Computed values

a two-atom system of uncharged Co and Lu in free space (zero of energy at infinitely separated atoms, lowest electronic state obtained) was studied in scalar-relativistic CCSD(T) (remark: not checked against measurements; less sure, as one determinant describes the pair poorly), where its interaction energy ΔE_int at 0.8 Å equals 366.6 eV, its interaction energy ΔE_int at 0.9 Å equals 207.2 eV, its interaction energy ΔE_int at 1 Å equals 120.3 eV, its interaction energy ΔE_int at 1.1 Å equals 70.45 eV, its interaction energy ΔE_int at 1.2 Å equals 40.81 eV and its interaction energy ΔE_int at 1.3 Å equals 22.93 eV.
a two-atom system of uncharged P and Sb in free space (zero of energy at infinitely separated atoms, lowest electronic state obtained) was studied in scalar-relativistic r²SCAN (remark: not checked against measurements; the basis may hold a barely bound electron too tightly), where its interaction energy ΔE_int at 0.4 Å equals 2633.9 eV.